DFT results

β-Si3N4, Ir atom occupying a Si lattice site, net spin 1 μB at charge -4 and 0 μB at charge -5 by r²SCAN (remark: an unsure charge correction; such values missed their lab check) => emission width at 0 K (hole capture at charge -5) 0.49 eV
baddeleyite-type HfO2, Re atom occupying a Hf lattice site, net spin 1 μB at charge +2 and 2 μB at charge +1 by r²SCAN (remark: such values missed their lab check) => emission width at 0 K (electron capture at charge +2) 0.52 eV
alpha-quartz SiO2, Cr atom occupying a Si lattice site, net spin 2 μB at charge 0 and 3 μB at charge -1 by HSE06 (remark: such values missed their lab check) => emission width at 0 K (electron capture at charge 0) 0.62 eV, emission width at 0 K (hole capture at charge -1) 0.64 eV
baddeleyite (ZrO2), Os atom occupying a Zr lattice site, net spin 3 μB at charge +1 and 2 μB at charge 0 by r²SCAN (remark: the host also self-traps holes; such values missed their lab check) => emission width at 0 K (hole capture at charge 0) 0.50 eV
wurtzite GaN (P63mc), vacancy of Ga, net spin 2 μB at charge -1 and 1 μB at charge -2 by r²SCAN (remark: such values missed their lab check) => emission width at 0 K (electron capture at charge -1) 0.31 eV, emission width at 0 K (hole capture at charge -2) 0.30 eV
Si, defect pair of a Ni interstitial and a substitutional S dopant, net spin 0 μB at charge 0 and 1 μB at charge -1, in a metastable form at charge 0 by r²SCAN (remark: it has rearranged away from the named sites; such values missed their lab check) => emission width at 0 K (electron capture at charge 0) 0.10 eV, emission width at 0 K (hole capture at charge -1) 0.09 eV
zinc-blende SiGe (F-43m), Cd on Si's site, an ordered alloy, net spin 2 μB at charge 0 and 1 μB at charge -1 by HISS (remark: the spin is unsure; such values missed their lab check) => emission width at 0 K (electron capture at charge 0) 0.14 eV, emission width at 0 K (hole capture at charge -1) 0.08 eV
wurtzite AlN (P63mc), C on N's site, net spin 0 μB at charge +3 and 1 μB at charge +2 by HSE06 (remark: one charge is never the lowest (negative U); the spin is unsure; such values missed their lab check) => emission width at 0 K (electron capture at charge +3) 0.63 eV
4H-SiC, N interstitial, net spin 1 μB at charge 0 and 0 μB at charge -1, in a metastable form at charge -1 by DD-r²SCAN (remark: such values missed their lab check) => emission width at 0 K (hole capture at charge -1) 0.53 eV
β-Ga2O3 (C2/m, No. 12), O-site vacancy, on the O site with 3 Ga neighbours at a mean 1.87 Å, net spin 1 μB at charge +1 and 0 μB at charge 0, in a metastable form at charge +1 by HSE06 (remark: one charge is never the lowest (negative U); the host also self-traps holes; such values missed their lab check) => emission width at 0 K (hole capture at charge 0) 0.50 eV
alpha-Al2O3 (R-3c, No. 167), Cr atom occupying an Al lattice site, net spin 1 μB at charge +2 and 2 μB at charge +1 by HISS (remark: such values missed their lab check) => emission width at 0 K (electron capture at charge +2) 0.79 eV
Si2N2O (Cmc21), Zn on Si's site, net spin 1 μB at charge -1 and 0 μB at charge -2 by r²SCAN (remark: such values missed their lab check) => emission width at 0 K (electron capture at charge -1) 0.53 eV, emission width at 0 K (hole capture at charge -2) 0.48 eV
HfZrO4 (Pc), Co on Hf's site, net spin 5 μB at charge 0 and 4 μB at charge -1 by HSE06 (remark: the same atoms are lower as another defect; such values missed their lab check) => emission width at 0 K (electron capture at charge 0) 0.52 eV
rutile TiO2, Ag atom occupying a Ti lattice site, net spin 0 μB at charge -1 and 1 μB at charge -2, in a metastable form at charge -2 by HSE06 (remark: the spin is unsure; a lower electronic state was found; depends on the cell's size; such values missed their lab check) => emission width at 0 K (electron capture at charge -1) 0.54 eV
monoclinic InGaZnO4 (P2/m, No. 10), Os atom occupying a Ga lattice site, with its cations ordered, net spin 2 μB at charge +1 and 3 μB at charge 0 by HISS (remark: a lower electronic state was found; such values missed their lab check) => emission width at 0 K (hole capture at charge 0) 0.54 eV
rutile GeO2, Ti atom occupying a Ge lattice site, net spin 0 μB at charge 0 and 1 μB at charge -1 by HSE06 (remark: such values missed their lab check) => emission width at 0 K (hole capture at charge -1) 0.61 eV